1. YScO2Se [P21/m, No. 11]: r²SCAN EFG Vzz (Se) 4.02 ×10²¹ V/m², EFG asymmetry (Se) 0.53
2. LaGaTeO6 [P-31c, No. 163]: r²SCAN magnitude of CQ(O) 6.01 MHz, O NQR frequency ν_NQR (highest line) 1.70 MHz